- ReB3 (rhenium triboride) [R-3m, No. 166], -3% biaxial strain in the (0001) plane: PET-MAD-S 1.6 (machine-learned potential) volume 8.6 Å³/atom
- Ge2 Mo1 V2 [P4/mbm, No. 127]: PBEsol density of states within about 0.2 eV of the Fermi level 0.944 states/eV per atom